Computed values

Formula & Space group & Method & min. optical phonon freq. at Γ (imag. as negative) [1/cm] \\
\hline
ordered Ta$_{0.5}$Nb$_{0.5}$Ir$_{5}$ & #12 & PET-MAD-S 1.6 (machine-learned potential) & 81.58 \\
Ag1 Pd2 Sc3 & #123 & MACE-MPA-0 (machine-learned potential) & 65.64 \\
Au2 Hg1 S2 Se2 Si1 & #42 & r2SCAN & -33.68 \\
Co5 Ga6 Mn1 & #71 & PET-OMat-S (machine-learned potential) & 105.2 \\
C$_{12}$H$_{10}$Cl$_{2}$ZnN$_{2}$O$_{4}$ & #2 & rVV10 & 27.32 \\
Mg5 Si3 Sr2 & #99 & PET-MAD-S 1.6 (machine-learned potential) & 79.44 \\
Ga1 Sr2 Zn1 & #160 & PET-OMat-S (machine-learned potential) & 66.78 \\
Re3 Si1 & #223 & HISS & -61.07 \\